Crystal; Space group; Case; Method; Remark; Result
trigonal MoVS3Se; P3m1; tungsten atom occupying a vanadium lattice site (next to 6 S), 1 in 6; r2SCAN+D3(BJ); doubtful; net spin moment of the cell 4.491 μB
orthorhombic silver aluminium oxide; -; zinc atom occupying an aluminum lattice site, 1 in 8; PBEsol+U; doubtful: the moment doesn't fit the electron count, so bands are partly filled on this k-mesh; "net spin moment of the cell 0.537 μB; largest spin moment on one atom 0.066 μB"
monoclinic MgZnSnO4; Cm; neutral tin monovacancy (4-fold site), 28-atom cell; optPBE-vdW; -; "net spin moment of the cell 4 μB; largest spin moment on one atom 0.538 μB"
tetragonal Sc2CrIr5B2; P4/mbm; vanadium atom occupying a chromium lattice site, 1 in 4; r²SCAN; doubtful; net spin moment of the cell 10.28 μB